| Compound | Symmetry | Method | Result |
|---|---|---|---|
| ScIr₂Zn intermetallic | P4/mmm | DFT (r2SCAN) | Zn quadrupolar coupling magnitude 2.70 MHz; highest Zn NQR frequency 0.809 MHz |
| scandium mercury oxide (Sc₃HgO) | Pm-3m | DFT (r2SCAN) | plasma frequency 2.97 eV; Fermi-surface rms average of vF 3.61 ×10⁵ m/s; ρλ 20.2 ×10⁻¹⁶ Ω m² |